DFT results

[HSE] Fe7CoB4 (space group Amm2), Cu substituting for Fe (site 2 of 5), 1 in 21: density of electronic states g(E) within roughly 0.4 eV on either side of the Fermi level = 0.283 states/eV per atom, spin polarisation of the electronic states near the Fermi level = -14.25 %, net spin magnetic moment per cell = 59.12 Bohr magnetons, maximum atom-resolved spin moment = 3.106 Bohr magnetons
[r²SCAN] CGa₂V₃ (space group P4₁32), In replacing Ga, 1 in 8: substitution energy = 1.4 eV